- slab of Si(111) whose top-layer atoms are each capped with one H, etch step (*Si)Ge(OH)3 + HF(g) → *SiH + GeF(OH)3(g) (HF breaking the last Ge-Si back bond), simulation box with 1.15 nm² in-plane area: transition-state theory on r2SCAN+rVV10 (remark: this method missed its lab check on barriers) log₁₀[r(1 Torr, 25 °C)/s⁻¹] for reaction from the gas phase (r per free site) -19.8, log₁₀[r(1 Torr, 250 °C)/s⁻¹] for reaction from the gas phase (r per free site) -10.5, log₁₀[r(1 Torr, 600 °C)/s⁻¹] for reaction from the gas phase (r per free site) -5.5, log base 10 of the per-second reaction rate constant of the adsorbed species at 25 °C -19.2, log base 10 of the per-second reaction rate constant of the adsorbed species at 250 °C -5.8, log base 10 of the per-second reaction rate constant of the adsorbed species at 600 °C 1.3